{"compound": "2H-MoS2", "space_group": "P63/mmc", "system": "Se-on-S substitution paired with a F-on-S substitution, 2H, expt. lattice, +1 charge state", "method": "DFT-r2SCAN", "atoms-in-molecules (AIM) charge of one molybdenum atom 1.7 Å from the defect's center [e]": 1.27, "mean Bader charge on 2 S atoms at 2.7 Å from the defect centre [e]": -0.62, "net Bader charge of one molybdenum atom located 2.8 Å from the center of the defect, for the lower-valued of 2 kinds of site there [e]": 1.21, "Bader charge on a single Mo atom at 2.8 Å from the defect centre, the higher of 2 distinct values there [e]": 1.31, "mean Bader charge on 2 S atoms at 3.4 Å from the defect centre [e]": -0.61, "net Bader charge of one molybdenum atom located 3.6 Å from the center of the defect, for the lower-valued of 2 kinds of site there [e]": 1.22}
{"compound": "clean Mo(110)", "system": "surface Mo atom (bonded to 10 Mo, and to N of the adsorbate; 0.1 Å above the adsorbate-free surface's top heavy atom; one of 3 alike) beside intact adsorbed NH, areal coverage of 0.89 per square nanometer", "method": "r2SCAN on r2SCAN+rVV10 geometries", "initial-state Bader charge of Mo (no core hole) [e]": 0.28, "Bader charge on Mo in the core-hole state, including the charge of the hole [e]": -0.17, "spread of the Mo 3d5/2 initial-state shifts across like atoms (highest minus lowest) [eV]": 0.16}